Simulation summary

compound; symmetry; functional; formation energy [eV per atom]
Sc4W2Sn3C3; C2/c; r2SCAN; -0.6
Cu6Au5Si; Immm; r2SCAN; 0.0
CaCuIrO5; P1; r2SCAN; -1.4
Mg4Pd2InAl; P-6m2; r2SCAN; -0.5
C14H20O2S; P1; r2SCAN+rVV10; -0.2
Fe2RhPt; I4/mmm; r2SCAN; -0.3
EuB2O4Cl; P-1; r2SCAN; -2.7
Ag6ZnAl5; C2/m; r2SCAN; 0.0